| crystal | system | method | remark | result |
|---|---|---|---|---|
| perovskite SrZrO3 with 1 Mg for Sr in 8 formula units | stress-free, space group Pm, pseudocubic axes a ≤ b ≤ c, single domain at 0 K and fixed strain | r2SCAN+rVV10 with PBEsol's Born charges and ε∞ | not checked against measurements; the cell is polar, so this may be a frozen ferroelectric's response | b-axis relative permittivity between −1 and +1 MV/cm 31.0; ΔPb from 0 to 1 MV/cm (E ∥ b) 2.65 μC cm⁻²; stored energy density at 1 MV/cm along the b axis 1.30 J/cm³ |
| (110) superlattice composed of the perovskites SrTiO3 and SrZrO3 | alternating 3 and 1 cation layers, zero stress, P21, pseudocubic a ≤ b, monodomain at 0 K, clamped | GGA-PBEsol | the same calculation in r2SCAN+rVV10 missed its lab check; the cell is polar, so this may be a frozen ferroelectric's response; omits the quantum motion that keeps real SrTiO3 non-polar | finite-field dielectric constant along the stacking direction between ±1 MV/cm 97.7; field-induced out-of-plane polarization at 1 MV/cm 8.56 μC cm⁻²; energy stored per unit volume at 1 MV/cm along the layer normal 4.27 J/cm³ |
| perovskite BaTiO3 with 2 K for Ba and 2 Ta for Ti in 8 formula units | one quasi-random cell, stress-free, space group Cm, pseudocubic axes a ≤ b ≤ c, single domain at 0 K and fixed strain | GGA-PBEsol | the same calculation in r2SCAN+rVV10 missed its lab check; the cell is polar, so this may be a frozen ferroelectric's response | b-axis relative permittivity between −1 and +1 MV/cm 74.4; induced polarisation along the b axis at 1 MV/cm, in the stiffer sense 5.59 μC cm⁻²; stored energy density U under an electric field of 1 MV/cm in the less polarizable sense along b 2.65 J/cm³; P(1 MV/cm) − P(0) along the softer sense of b 7.42 μC cm⁻²; Wst (1 MV/cm, E ∥ b, softer sense) 3.83 J/cm³ |
| perovskite-structured BaZrO3 with 1 vacancy on the Ba sublattice and 1 on the O sublattice per 8 f.u. | lowest-energy configuration found, zero stress, Amm2, pseudocubic axes a ≤ b ≤ c, single domain at 0 K, clamped strain | GGA-PBEsol | not checked against measurements | relative permittivity εr in the c direction from the D–E chord between ±1 MV/cm 42.4; polarization change ΔP along c under an applied field of 1 MV/cm 3.67 μC cm⁻²; ESD at 1 MV/cm along c 1.82 J/cm³ |
| Ga-doped BaZrO3 perovskite with 1 Ga on Zr sites and 1 interstitial hydrogen per 8 f.u. | lowest-energy config. found, stress = 0, SG P1, pseudocubic a ≤ b ≤ c, single domain, 0 K, const. strain | LDA | not checked against measurements | relative permittivity εr in the c direction from the D–E chord between ±1 MV/cm 48.6; field-induced polarization at 1 MV/cm along c (stiffer field polarity) 4.05 μC cm⁻²; U_stored (1 MV/cm, E ∥ c, stiffer polarity) 2.01 J/cm³; electric polarisation induced by a 1 MV/cm field in the more polarisable sense of the c axis 4.38 μC cm⁻²; c-axis energy storage density (ESD) at 1 MV/cm for the softer polarity 2.23 J/cm³ |
| Ruddlesden-Popper Sr5Ti4O13 with 2 Ba for Sr in 2 formula units | lowest arrangement found, stress-free, space group Aea2, the ideal Ruddlesden-Popper cell's axes a ≤ b, single domain at 0 K and fixed strain | LDA | the same calculation in r2SCAN+rVV10 missed its lab check; functionals disagree on whether it's polar; the cell is polar, so this may be a frozen ferroelectric's response | b-axis relative permittivity between −1 and +1 MV/cm 168; ΔPb from 0 to 1 MV/cm (E ∥ b) 14.81 μC cm⁻²; stored energy density at 1 MV/cm along the b axis 4.99 J/cm³ |